Simulation summary

We ran PW91 on the (111) surface of Co3Cu (Pm-3m) (8.2 Å film) and found that its net magnetic moment μ is 1.31 μB/atom.

We ran DFT (r2SCAN) on Al₃GaAs₂Sb₂ (Pm, no. 6) and found that its average distance between Ga and its 4 nearest neighbours is 2.568 Å and its average distance between Al and its 4 nearest neighbours is 2.569 Å.

We ran optB88-vdW on the (001) surface of Ca2CuO3 (Immm) (6.0 Å film) (remark: doubtful) and found that its density of states within about 0.2 eV of the Fermi energy is 0.113 states/eV per atom.

We ran vdW-DF on the point defect Te_Sc× in a sheet of ScGeSbTe₄ (supercell size: 28 atoms) (remark: doubtful) and found that its workfunction is 5.00 eV.